Computed values

With r2SCAN+rVV10, we obtain for PH3 adsorbed on Ge(111)-(1×1)-H with monolayer H termination of the top Ge atoms (coverage 0.80 per nm², intact) a net Bader charge of the adsorbate of 0.00 e and a VL shift upon adsorption of -0.11 eV. Calculations on CH2CH2OH adsorbed on Rh(111) precovered with 9.9 F per nm² (1.01 nm² cell) with rev-vdW-DF2 yield a net Bader charge of the adsorbate of 0.26 e, a work-function difference between the surface with and without the adsorbate of -0.91 eV and a highest harmonic vibrational frequency of the adsorbate of 3031 cm^-1. Calculations on Al(iPr-amd) adsorbed on Al-terminated Ni2Al3(10-11) (iPr-amd: N,N'-diisopropylacetamidinate) with rev-vdW-DF2 yield a net Bader charge of the adsorbate of -1.69 e, a Δφ on adsorption at 1.93 nm² per adsorbate of -0.58 eV and a highest harmonic vibrational frequency of the adsorbate of 3025 cm^-1. With r2SCAN+rVV10, we obtain for O2 on a GaN(10-10) slab terminated by one OH per top Ga atom and one H per top N atom (coverage 1.01 per nm², intact) a net Bader charge of the adsorbate of -0.01 e, a VL shift upon adsorption of -0.05 eV and a magnitude of the net Hirshfeld spin moment on the adsorbate of 1.97 μB. Calculations on GaEt3 adsorbed on bare Cu2O(111) (coverage 0.81 per nm², intact) with r2SCAN+rVV10 (remark: partly dissociated, with a bond stretched by over 18%; at best metastable, as a reacted form is lower in r2SCAN+rVV10) yield a net Bader charge of the adsorbate of 0.17 e and a VL shift upon adsorption of -0.40 eV. Calculations on Si2Cl6 adsorbed on Si-terminated PtSi(011) (axes b < a < c) precovered with 3.8 PF3 per nm² (1.58 nm² cell) with rev-vdW-DF2 (remark: the layer has a lower arrangement that the search missed) yield a net Bader charge of the adsorbate of 0.02 e, a work-function difference between the surface with and without the adsorbate of -0.05 eV and a highest harmonic vibrational frequency of the adsorbate of 594 cm^-1. Calculations on CH3CH2O on the (110) surface of molybdenum precovered with 4.5 N(CH3)2 species per nm² (1.12 nm² cell) with rev-vdW-DF2 (remark: the layer rearranges into a higher form than its reference, and a lower one may exist) yield a net Bader charge of the adsorbate of -0.66 e, a work-function difference between the surface with and without the adsorbate of -0.16 eV and a highest harmonic vibrational frequency of the adsorbate of 3035 cm^-1. Calculations on CH3 adsorbed on Al-terminated Al3Ta(110) precovered with 17.2 F per nm² (1.4 nm² cell) with rev-vdW-DF2 (remark: the surface itself rearranges; the layer rearranges into a lower form than its reference; an adsorbed state may be short-lived; the layer has a lower arrangement that the search missed; may include a further rebuilding of the surface; the layer is metastable) yield a net Bader charge of the adsorbate of -0.70 e, a work-function difference between the surface with and without the adsorbate of -0.09 eV and a highest harmonic vibrational frequency of the adsorbate of 3019 cm^-1. Calculations on SiH3CH3 adsorbed on Si-terminated MnP-type RhSi(011) (axes b < a < c) precovered with 4.4 PF3 per nm² (1.58 nm² cell) with rev-vdW-DF2 yield a net Bader charge of the adsorbate of 0.03 e, a work-function difference between the surface with and without the adsorbate of -0.10 eV and a highest harmonic vibrational frequency of the adsorbate of 3031 cm^-1. Calculations on Ru(acac)2(CO)2 adsorbed on Ru(0001) precovered with 7.5 O per nm² (1.59 nm² cell, acac: acetylacetonate) with rev-vdW-DF2 yield a net Bader charge of the adsorbate of -0.52 e, a work-function difference between the surface with and without the adsorbate of -1.52 eV and a highest harmonic vibrational frequency of the adsorbate of 3116 cm^-1. With rev-vdW-DF2, we obtain for SiH3 on Si-terminated tetragonal MoSi2(112) with 9.7 preadsorbed F atoms per nm² (1.24 nm² cell) (remark: the surface itself rearranges; may include a further rebuilding of the surface) a net Bader charge of the adsorbate of -0.08 e, a work-function difference between the surface with and without the adsorbate of -0.06 eV and a highest harmonic vibrational frequency of the adsorbate of 2242 cm^-1. With rev-vdW-DF2, we obtain for the H adatom on Al/Co-terminated CoAl(110) at an initial I coverage of 3.3 nm⁻² (0.91 nm² cell) a net Bader charge of the adsorbate of -0.41 e, a work-function difference between the surface with and without the adsorbate of 0.00 eV and a highest harmonic vibrational frequency of the adsorbate of 1170 cm^-1. Calculations on atomic N adsorbed on fluorinated rutile GeO2(110), with 5.6 terminal F and 5.6 bridging F per nm² (coverage 0.93 per nm²) with r2SCAN+rVV10 (remark: at best metastable, as a reacted form is lower in r2SCAN+rVV10) yield a net Bader charge of the adsorbate of 0.01 e, a VL shift upon adsorption of -0.02 eV and a magnitude of the net Hirshfeld spin moment on the adsorbate of 2.94 μB. Calculations on CH3CHCH3 adsorbed on Si/Ti-terminated Ti5Si3(0001) with rev-vdW-DF2 (remark: the program warned about an electronic state) yield a net Bader charge of the adsorbate of -0.63 e, a Δφ on adsorption at 1.44 nm² per adsorbate of -0.54 eV and a highest harmonic vibrational frequency of the adsorbate of 3019 cm^-1. Calculations on SiClN(C(CH3)(NCH(CH3)2))(CH(CH3)2) adsorbed on Ni/Si-terminated NiSi(010) (axes b < a < c) with rev-vdW-DF2 yield a net Bader charge of the adsorbate of -1.21 e, a Δφ on adsorption at 1.73 nm² per adsorbate of -0.54 eV and a highest harmonic vibrational frequency of the adsorbate of 3059 cm^-1. Calculations on NiAl(110) (Al/Ni-terminated, 3.2 PF3 per nm² precoverage) with adsorbed AlH3(N(CH3)3) (0.94 nm² cell) with rev-vdW-DF2 yield a net Bader charge of the adsorbate of 0.36 e, a work-function difference between the surface with and without the adsorbate of -1.75 eV and a highest harmonic vibrational frequency of the adsorbate of 3097 cm^-1.